First-principles data

With DFT-r2SCAN, we obtain for cubic NiCu3Te4 in P-43m, #215 a density of states within about 0.4 eV of the Fermi level of 0.660 states/eV per atom.
With mBEEF, we obtain for Na substituting for Ta in trigonal Ta2N in P-31m, #162 (1 out of 18) a density of states within about 0.4 eV of the Fermi level of 0.315 states/eV per atom.
Calculations on tetragonal AuSc2Mg in P4/mmm, #123 with vdW-DF-C09 yield a density of states within about 0.4 eV of the Fermi level of 0.726 states/eV per atom.
Calculations on a neutral Al-on-Y antisite defect (4-fold site) in tetragonal Al2Y3 in P4/mbm, #127 (supercell size: 30 atoms) with mBEEF yield a density of states within about 0.4 eV of the Fermi level of 0.852 states/eV per atom.
Calculations on monoclinic Ni3Pt2B2 in C2/m, #12 with vdW-DF2 yield a density of states within about 0.4 eV of the Fermi level of 0.573 states/eV per atom.
With DFT-HSE06, we obtain for a neutral Sr vacancy (next to 3 Ba, 7 Ca and 2 Sr) in monoclinic Ca4Sr3Ba2 in C2/m, #12 (supercell size: 36 atoms) a density of states within about 0.4 eV of the Fermi level of 1.098 states/eV per atom.
With DFT-PBEsol, we obtain for Ti4Cr3N7 in I4mm (remark: not the ground state) a density of states within about 0.4 eV of the Fermi level of 0.529 states/eV per atom, a spin polarisation near the Fermi level of 22.46 % and a largest spin moment on one atom of 2.114 μB.
Calculations on Sn substituting for Ga in D03 GaFe3 (doped with 25% tin) with DFT-HSE06 (remark: doubtful: the run may have ended in a false, metastable or unconverged electronic or spin state) yield a density of states within about 0.4 eV of the Fermi level of 0.411 states/eV per atom, a spin polarisation near the Fermi level of -42.69 %, a net spin moment of the cell of 34.74 μB and a largest spin moment on one atom of 3.141 μB.
Calculations on monoclinic Au8Pd3 in C2/m, #12 with r2SCAN+D3(BJ)-ATM yield a density of states within about 0.4 eV of the Fermi level of 0.297 states/eV per atom.
With DFT-r2SCAN, we obtain for orthorhombic Ni6Ti5Mg in Immm, #71 a density of states within about 0.4 eV of the Fermi level of 0.939 states/eV per atom.
With mBEEF, we obtain for Br substituting for Te (site 1 of 2) in rhombohedral Y8SbTe4Se3 in R-3m, #166 (1 out of 8) a density of states within about 0.4 eV of the Fermi level of 0.452 states/eV per atom.
With DFT-PBEsol, we obtain for a neutral Ge-on-Ca antisite in Ca3AuAl3Ge2 in P31m (27-atom cell) a density of states within about 0.4 eV of the Fermi level of 0.226 states/eV per atom.
With DFT-r2SCAN, we obtain for P substituting for N in rhombohedral PtFe3N in R-3m, #166 (1 out of 7) a density of states within about 0.4 eV of the Fermi level of 0.641 states/eV per atom, a spin polarisation near the Fermi level of -70.16 %, a net spin moment of the cell of 61.36 μB and a largest spin moment on one atom of 2.806 μB.
With DFT-r2SCAN, we obtain for MnFePd3Ni3 in Pmmm a density of states within about 0.4 eV of the Fermi level of 0.531 states/eV per atom, a spin polarisation near the Fermi level of -45.51 % and a largest spin moment on one atom of 3.977 μB.
With DFT-PBEsol, we obtain for Ni substituting for Cu in tetragonal CuUPO in P4/nmm, #129 (1 out of 8) a density of states within about 0.4 eV of the Fermi level of 1.172 states/eV per atom, a spin polarisation near the Fermi level of 82.59 %, a net spin moment of the cell of 14.77 μB and a largest spin moment on one atom of 1.478 μB.
Calculations on the neutral O interstitial in monoclinic TaHf2Mg3N6 in C2/m, #12 (supercell size: 36 atoms) with DFT-PBEsol yield a density of states within about 0.4 eV of the Fermi level of 0.092 states/eV per atom.
Calculations on Fe2CoPt9 in P4/mmm with DFT-r2SCAN (remark: not the ground state) yield a density of states within about 0.4 eV of the Fermi level of 0.745 states/eV per atom, a spin polarisation near the Fermi level of -20.55 % and a largest spin moment on one atom of 3.565 μB.
With DFT-PBEsol, we obtain for a neutral Ge vacancy in trigonal HgGeTe in P3m1, #156 (supercell size: 27 atoms) a density of states within about 0.4 eV of the Fermi level of 0.310 states/eV per atom.
With DFT-r2SCAN, we obtain for Zn substituting for Cu (next to 7 La and 2 Ru) in orthorhombic Cu3RuLa4 in Pmm2, #25 (1 out of 12) a density of states within about 0.4 eV of the Fermi level of 0.819 states/eV per atom.
Calculations on hexagonal Nb6TaC2N5 in P-6m2, #187 with DFT-r2SCAN yield a density of states within about 0.4 eV of the Fermi level of 0.367 states/eV per atom.
Calculations on hexagonal SnCu2Zr in P63/mmc, #194 with DFT-PBEsol yield a density of states within about 0.4 eV of the Fermi level of 0.301 states/eV per atom.
With HSE03, we obtain for a neutral Hg vacancy in hexagonal Hg2Ca in P6/mmm, #191 (supercell size: 36 atoms) a density of states within about 0.4 eV of the Fermi level of 0.456 states/eV per atom.
With DFT-PBEsol, we obtain for Zr5NbFe3Zn3 in Cmm2 a density of states within about 0.4 eV of the Fermi level of 0.733 states/eV per atom, a spin polarisation near the Fermi level of 19.38 % and a largest spin moment on one atom of 1.030 μB.
With OFR2, we obtain for Pt substituting for Ge in beta-MoGe2 in I4/mmm, #139 (1 out of 18) a density of states within about 0.4 eV of the Fermi level of 0.400 states/eV per atom.
Calculations on ScZnSn in Pnma with vdW-DF2 yield a density of states within about 0.4 eV of the Fermi level of 0.558 states/eV per atom.
Calculations on O substituting for C (next to 6 Nb) in triclinic Nb5TiC2N4 in P1, #1 (1 out of 8) with BEEF-vdW yield a density of states within about 0.4 eV of the Fermi level of 0.399 states/eV per atom.
Calculations on orthorhombic SnCuMgS4 in Imma, #74 with DFT-HSE06 yield a density of states within about 0.4 eV of the Fermi level of 0.561 states/eV per atom.
With HSE12, we obtain for La substituting for Ba in tetragonal Ca5Ba4 in I4/mmm, #139 (1 out of 12) a density of states within about 0.4 eV of the Fermi level of 1.114 states/eV per atom.
Calculations on orthorhombic PtNiPdSi2 in Pmc21, #26 with DFT (LDA) yield a density of states within about 0.4 eV of the Fermi level of 0.198 states/eV per atom.
Calculations on awaruite (FeNi3) with DFT-PBEsol yield a density of states within about 0.4 eV of the Fermi level of 0.863 states/eV per atom, a spin polarisation near the Fermi level of -58.06 % and a largest spin moment on one atom of 2.876 μB. Experimentally, it has an ordered moment of 3.1 μB (single crystal, for Fe, 300 K, atomically ordered, neutron scattering).
Calculations on V substituting for Ti in δ′-Ti2N in I41/amd (12.5% V) with HSEsol yield a density of states within about 0.4 eV of the Fermi level of 0.339 states/eV per atom.
Calculations on rhombohedral Al10Ba7 in R-3m, #166 with r2SCAN+SOC yield a density of states within about 0.4 eV of the Fermi level of 0.429 states/eV per atom.